rev-vdW-DF2 run on cubic AsBrCl₄ (space group F4̄3m, #216) finished: mean atomic volume = 39.1 Å³/atom
r2SCAN run on NiAs-type titanium(II) sulfide finished: phonon-limited resistivity at 300 K along the most conductive direction (r2SCAN) = 45.50 μΩ cm
r2SCAN run on trigonal lithium silicide Li₇Si₂ (space group P3̄m1, #164) finished: D_calc = 1.31 g/cc, E_coh = 2.50 eV/atom, electronic density of states at the Fermi level N(EF) = 0.236 per eV per atom; vs measured: Li7Si2 (Pbam): density = 1.292 g/cm³
Boltzmann equation in PET-MAD, on a structure that the potential relaxed and DFT didn't run on KTlSe2 (space group I4/mcm), temperature: 300 finished: Tr(κL)/3 at 300 K (BTE, ML interatomic potential) = 1.47 W m-1 K-1, lattice contribution to the thermal conductivity at 300 K, maximum over all directions (Boltzmann transport, machine-learnt potential) = 2.90 W m-1 K-1, MLIP-BTE phonon thermal conductivity at 300 K, minimised over all directions = 0.76 W m-1 K-1, highest-to-lowest directional ratio of lattice thermal conductivity κl at 300 K obtained by solving the BTE with a machine learning potential (MLP) = 3.83, mean lattice contribution to the thermal conductivity at 300 K with all elements monoisotopic (Boltzmann equation, machine-learnt potential) = 1.48 W m-1 K-1, avg. phonon linewidth/frequency (300 K, BTE, ML potential) = 4.1 %
HSE06 run on tetragonal HLi₂MgSb (space group P4/mmm, #123) finished: D_calc = 3.49 g/cc, decomposition energy (negative if stable) = 58 meV per atom
r2SCAN+D4 run on orthorhombic AsHSi₂ (space group Pnma, #62) finished: minimum splitting between the top two valence bands near the VBM = 0.02 eV, smallest principal effective mass of holes = 0.80 m_0, effective hole mass mh* along the direction of largest mass = 1.84 m_0, VB1–VB2 splitting at the VBM = 0.10 eV, electron effective mass averaged in the layer plane = 0.43 m_0
r2SCAN run on rhombohedral Ge₃PbTe₄ (space group R3m, #160) finished: mean atomic volume = 31.1 Å³/atom
r2SCAN with spin-orbit coupling run on rhombohedral Cl₂SiY₂ (space group R3̄m, #166), temperature: 600, doping: 20 finished: conductivity effective mass at an electron concentration of 10²⁰ cm⁻³ and 600 K = 0.36 m_0, n-type PF_max (600 K, τ = 10 fs) = 52.3 μW/(cm K²), maximum n-type power factor along the best axis at 600 K (τ = 10 fs) = 78.4 μW/(cm K²), conductivity effective mass at a hole concentration of 10²⁰ cm⁻³ and 600 K = 1.12 m_0, power factor S²σ at optimal hole doping at 600 K for a relaxation time of 10 fs = 25.7 μW/(cm K²), maximum p-type power factor along the best axis at 600 K (τ = 10 fs) = 38.6 μW/(cm K²)
r2SCAN+D4 run on monoclinic niobium oxydichloride (NbOCl₂) (space group C2, #5) finished: static dielectric constant κ = 11.7
r2SCAN, for the best-conducting or the mean polarisation run on Mg9Pd2Pb (space group P4/mmm) finished: lowest plasmon energy ħω_p (highest-conductivity or averaged polarization) = 11.62 eV
HSE06 run on triclinic ClH₆NSi (space group P1̄, #2) finished: calculated Eg = 3.96 eV
HISS run on trigonal CCdClLu (space group P3̄m1, #164) finished: band gap calculated with HISS = 2.65 eV, calculated excess of the smallest direct bandgap over the fundamental bandgap at the HISS level = 0.00 eV
DD-r2SCANH with spin-orbit coupling run on pyrargyrite (silver thioantimonite) (space group R3c, #161) finished: calculated Eg = 1.80 eV; vs measured: band gap = 1.8 eV (pyrargyrite)
G₀W₀@r2SCAN run on tetragonal zinc diiodide (ZnI₂) (space group I4̄2d, #122), start: r²SCAN finished: G0W0-corrected r2SCAN minimum direct band gap = 4.74 eV, ΔEg (direct minus fundamental, G0W0 from r²SCAN) = 0.00 eV; vs measured: ZnI2 (I41/acd): band gap = 4.75 eV
PBE force theorem run on L12 Fe₃Ge, transition: Curie finished: paramagnetic Curie temperature θp (force theorem) = 1320 K, energy width of the spin-wave dispersion within the force-theorem approach = 541 meV
r2SCAN run on orthorhombic intermetallic Sc₅Pt₂ (space group Ibam, #72) finished: calculated Eg = 0.00 eV
r2SCAN run on orthorhombic calcium tungsten oxide CaW₂O₆ (space group Pmn2₁, #31) finished: D_calc = 7.40 g/cc, decomposition energy (negative if stable) = 70 meV per atom, E_coh = 6.44 eV/atom, electronic density of states at the Fermi level N(EF) = 0.23 per eV per atom
HSE06, on the structure from r2SCAN+rVV10, of the electrons alone, at long wavelengths run on rhombohedral P₂S₆Sn (space group R3, #146) finished: n (HSE06) = 2.410, optical birefringence from the HSE06 hybrid functional = 0.433
r2SCAN run on chalcopyrite cadmium germanium arsenide finished: formation energy = -0.15 eV/atom; vs measured: formation enthalpy = -64.8 kJ/mol
r2SCAN run on trigonal magnesium zirconium carbide Mg₂Zr₂C (space group P3̄m1, #164) finished: D_calc = 4.05 g/cc, decomposition energy (negative if stable) = -1 meV per atom, E_coh = 4.93 eV/atom, electronic density of states at the Fermi level N(EF) = 0.51 per eV per atom
r2SCAN run on rhombohedral BrClCs₂F₂ (space group R3̄m, #166) finished: calculated Eg = 3.68 eV
r2SCAN+rVV10 run on Li2MgH4 (space group Pbam) finished: Brillouin figure (n⁷p²/ρv)_max = 139 10⁻⁹ m² s/kg, pressure derivative of the average refractive index (dn/dP) = 6.69 10⁻³ per GPa, maximum stress-optic constant C = 6.4 per TPa, max. AOFM for longitudinal acoustic waves = 0.96 10⁻¹⁵ s³/kg
r2SCAN+rVV10 run on orthorhombic magnesium ruthenium hydride Mg₂RuH₄ (space group Cmcm, #63) finished: D_calc = 3.69 g/cc, decomposition energy (negative if stable) = -30 meV per atom, E_coh = 3.20 eV/atom
r2SCAN run on LaTiTaO6 (space group P212121) finished: D_calc = 6.78 g/cc, decomposition energy (negative if stable) = -17 meV per atom, E_coh = 7.21 eV/atom
r2SCAN run on LiCuCN2 (space group Cmme) finished: static dielectric constant κ = 6.4
r2SCAN+rVV10 run on tetragonal silicon disulfide (SiS₂) (space group P4₂/nmc, #137) finished: me* = 0.41 m_0
r2SCAN run on CaPaPt2P2 (space group P-3m1) finished: mean atomic volume = 19.6 Å³/atom
r2SCAN+rVV10 run on orthorhombic rubidium mercury sulfide Rb₂Hg₃S₄ (space group Ibam, #72) finished: mean atomic volume = 27.2 Å³/atom
HSE06 run on monoclinic sodium vanadium molybdenum oxide NaVMoO₆ (space group Cm, #8) finished: calculated Eg = 4.24 eV
r2SCAN run on trigonal calcium yttrium silver sulfide CaYAgS₃ (space group P3̄m1, #164) finished: calculated Eg = 0.00 eV
r2SCAN+rVV10, averaged at 300 K run on trigonal CdH₄O₄Zn (space group P3̄m1, #164) finished: average hole effective mass = 1.27 m_0
the Bethe-Salpeter equation (on r2SCAN's bands) run on Ga2Al(AsO4)3 (space group C2), gap: G0W0 finished: lowest singlet exciton binding energy from the Bethe–Salpeter equation = 1.442 eV, total oscillator strength of the lowest bright exciton = 2.01 per nm³, f_osc (first bright exciton, optimal polarization) = 6.0 per nm³, E(S1) − E(T1) = 406.1 meV